When a (001)-oriented tetragonal BaLa4Si3 surface in I4/mcm is calculated with r2SCAN (remark: perhaps lowered by a distortion), the surface energy is 0.87 J/m2.
We ran r2SCAN on a (100)-oriented orthorhombic Al39Sc2Ti19 surface in Pmmm and found that its surface energy is 1.86 J/m2.
When rhombohedral Ge5O14Tl8 in R-3c is calculated with HSE06, the volume is 20.4 Å³/atom.
We ran r2SCAN on trigonal BeLaMgN4P in P31 and found that its shear modulus is 101 GPa and its Young's modulus is 252 GPa.
When rhombohedral Al4N3Ti6 in R-3m is calculated with r2SCAN, the volume is 13.4 Å³/atom.
When hexagonal barium magnesium orthosilicate in P63 is calculated with r2SCAN, the net magnetic moment is 0.00 μB/atom.
We ran r2SCAN on Y3Cd2Ga4Si2 in P-3m1 and found that its net magnetic moment is 0.00 μB/atom.
We ran r2SCAN on Si29S in I-4 and found that its density is 2.33 g/cm³, its cohesive energy is 4.56 eV/atom and its states at Fermi level is 0.097 per eV per atom.
We ran r2SCAN on a (0001)-oriented rhombohedral Ir3O14Pb4Ti surface in R-3m and found that its surface energy is 1.14 J/m2.
When trigonal Na2O8P2V in P-3 is calculated with r2SCAN+U (remark: the magnetic order is undecided), the largest atomic moment is 0.84 μB, the magnetisation is 0.07 T and the lead of parallel spins over the best other order is 0.0 meV per magnetic atom.
When orthorhombic In3S2Se in Cmcm is calculated with r2SCAN+rVV10, the volume is 27.5 Å³/atom.
When Li10Ca2Te3Se4 in P-3m1 is calculated with r2SCAN+rVV10, the density is 3.44 g/cm³, the energy above competing phases is 23 meV/atom and the cohesive energy is 3.53 eV/atom.
We ran r2SCAN on SrCrN2 in P21/c and found that its calculated band gap is 0.20 eV.
When tetragonal S3Se4Ta17 in P4mm is calculated with r2SCAN, the density is 13.27 g/cm³, the energy above competing phases is 105 meV/atom, the cohesive energy is 6.87 eV/atom and the states at Fermi level is 0.51 per eV per atom.
When a (10-14)-oriented rhombohedral O2RbY surface in R-3m is calculated with r2SCAN+rVV10, the ionization energy is 3.83 eV.
When the (001) surface of orthorhombic potassium tetraoxotechnetate(VII) in Pbcn is calculated with r2SCAN+rVV10, the surface energy is 0.25 J/m2.